InScYN3 [P2/m] by DFT-LDA (remark: doubtful: it includes the strain energy of another functional's geometry) -> formation energy -1.41 eV per atom
ordered HfSe0.5S1.5 [Cm] by PET-MAD-S 1.6+D3(BJ) (machine-learned potential) -> formation energy -1.81 eV per atom
NbP [I4_1md] by rev-vdW-DF2 (remark: doubtful: it includes the strain energy of another functional's geometry) -> formation energy -1.05 eV per atom
rock-salt LiBr [Fm-3m] by DFT (PBE) -> formation energy -1.61 eV per atom [lab value: formation enthalpy -83.7 kcal/mol (single crystal, 298 K)]
ordered Hf0.5Zr0.5STe [Pm] by optB88-vdW -> formation energy -1.37 eV per atom
As2Se3 [P2_1/c] by r2SCAN meta-GGA (remark: doubtful: it includes the strain energy of another functional's geometry) -> formation energy -0.10 eV per atom [lab value: formation enthalpy -102.5 kJ/mol (monoclinic, 298.15 K)]
ordered Ga0.25Al0.75As0.5P0.5 [Pm] by DFT (PBEsol) -> formation energy -0.45 eV per atom
NiFeB2 [Pmn2_1] by DFT-LDA (remark: doubtful: it includes the strain energy of another functional's geometry) -> formation energy -0.43 eV per atom